SnPb3 (R3m) | DFT (PBE) | density 7.371 g/cm³ | mean distance to the nearest neighbour 2.981 Å | lattice constant a 4.896 Å | lattice constant c 24.10 Å | mean distance from the Pb site to its 4 nearest neighbours 3.012 Å
body-centered cubic niobium | r2SCAN meta-GGA | density 8.574 g/cm³ | mean distance to the nearest neighbour 2.859 Å | lattice constant a 3.302 Å | mean distance from the Nb site to its 8 nearest neighbours 2.859 Å [lab value: density 8.57 g/cm³ (at STP), a = 3.301 Å (bcc, 298 K)]
TaZnScSrO6 (F-43m) | DFT (PBE) | density 6.219 g/cm³ | mean distance to the nearest neighbour 2.143 Å | lattice constant a 7.975 Å | mean distance from the Sc site to its 12 nearest neighbours 2.820 Å
SnMoO4 (Cmmm) | DFT (PBE) | density 6.326 g/cm³ | mean distance to the nearest neighbour 2.041 Å | lattice constant a 6.757 Å | lattice constant b 6.860 Å | lattice constant c 3.156 Å | mean distance from the Sn site to its 6 nearest neighbours 2.092 Å